Simulation summary

Task: estimate the r2SCAN result for KNaPd (space group P6₃/mmc, hexagonal).
Answer: ΔHf 0.1 eV/atom

Task: estimate the PBE result for VBO₄ (space group I4₁/amd, tetragonal).
Answer: mass per unit volume 4.28 g cm⁻³, formation energy ΔEcp relative to the most competing phases 228 meV per atom and cohesive energy Ec 6.15 eV/atom

Task: estimate the HSE06 result for PbAc2MnO6 (space group P21/c).
Answer: maximum local magnetic moment 2.69 μB, saturation magnetic polarisation Js 0.00 T and energy of the lowest non-ferromagnetic order relative to the ferromagnetic state -5 meV per magnetic atom

Task: estimate the r2SCAN result for Na₃NbO₄ (space group Pmn2₁, orthorhombic).
Answer: calculated VBM–CBM gap 4.7 eV